{"compound": "Bi1 Li1 Mn1", "space_group": "P4/nmm, tetragonal", "method": "DFT-PBEsol", "remark": "not the ground state", "bulk modulus [GPa]": 32}
{"compound": "C1 Ge3 Si2", "space_group": "P3m1, trigonal", "method": "SevenNet-0 (machine-learned potential)", "remark": "doubtful: it relaxed to a cell whose proportions differ from the given one's by over 8%", "bulk modulus [GPa]": 89}
{"compound": "Ag1 In1 Mg5", "space_group": "P4/mmm, tetragonal", "method": "DFT-PBEsol", "bulk modulus [GPa]": 47}
{"compound": "Cu3PTe4", "space_group": "P-43m", "method": "MACE-MPA-0 (machine-learned potential)", "bulk modulus [GPa]": 45}
{"compound": "Ba2CaSe2F2", "space_group": "P-4m2", "method": "DFT-PBEsol", "bulk modulus [GPa]": 45}
{"compound": "Br6 Cs2 Np1", "space_group": "Fm-3m, cubic", "method": "DFT-r2SCAN", "remark": "not the ground state; doubtful", "bulk modulus [GPa]": 11}
{"compound": "Bi4 Cu1 In2 Ni1", "space_group": "P3m1, trigonal", "method": "PET-OMat-S (machine-learned potential)", "bulk modulus [GPa]": 52}
{"compound": "Cr1 Pd5 Te1", "space_group": "P4/mmm, tetragonal", "method": "MACE-MPA-0 (machine-learned potential)", "bulk modulus [GPa]": 113}